{"compound": "Y2Cu3Ga6", "space_group": "P-62m", "method": "r²SCAN", "atomic volume [Å³/atom]": 18}
{"compound": "Ra2YbBiO6", "space_group": "Fm-3m", "method": "r²SCAN", "atomic volume [Å³/atom]": 16}
{"compound": "Mg2Ag3Ge", "space_group": "P63/mmc", "method": "r²SCAN", "atomic volume [Å³/atom]": 19}
{"compound": "La2Ni4ZnP3", "space_group": "P-4m2", "method": "r²SCAN", "atomic volume [Å³/atom]": 16}
{"compound": "CsTlCuCl4", "space_group": "P21/m", "method": "r2SCAN+U+rVV10", "atomic volume [Å³/atom]": 29}
{"compound": "CdNiPuO6", "space_group": "C2/c", "method": "r2SCAN+U", "atomic volume [Å³/atom]": 13}
{"compound": "RbSrCrO4", "space_group": "P21/m", "method": "r2SCAN+U", "atomic volume [Å³/atom]": 18}
{"compound": "V3Al", "space_group": "P4/mmm", "method": "r²SCAN", "atomic volume [Å³/atom]": 14}
{"compound": "K2Al(CO3)(PO4)", "space_group": "P21/m", "method": "r²SCAN", "atomic volume [Å³/atom]": 14}
{"compound": "Rb3VCl7", "space_group": "P4/mbm", "method": "r2SCAN+U+rVV10", "atomic volume [Å³/atom]": 29}
{"compound": "Rh6PdPt5", "space_group": "Immm", "method": "r²SCAN", "atomic volume [Å³/atom]": 14}
{"compound": "NbNi4Pt", "space_group": "F-43m", "method": "r²SCAN", "atomic volume [Å³/atom]": 12}
{"compound": "Mg3In4Bi", "space_group": "C2/m", "method": "r²SCAN", "atomic volume [Å³/atom]": 25}
{"compound": "CuAuSbTe", "space_group": "R-3m", "method": "r²SCAN", "atomic volume [Å³/atom]": 24}
{"compound": "ZrCoGe3", "space_group": "Cmmm", "method": "r²SCAN", "atomic volume [Å³/atom]": 16}
{"compound": "Ba3Sn2O7", "space_group": "Cmmm", "method": "r2SCAN+rVV10", "atomic volume [Å³/atom]": 15}